DFT results

With r²SCAN, we obtain for interstitial-type O defect near the interface of a monoclinic HfO2(001) layer on non-crystalline SiO2 (0.1 Å from interface 1 on the monoclinic HfO2 side, bound to 1 O in charge state +2 and 2 Si in charge state -2) (remark: one site in one model; includes a wider rearrangement of the stack; the defect moves or rebonds away from this site; not converged with the cell's size; its depth differs with its charge; the same calculation in HSE06 missed its lab check) a +2/-1 transition energy with respect to the valence-band top of monoclinic HfO2 of 1.13 eV.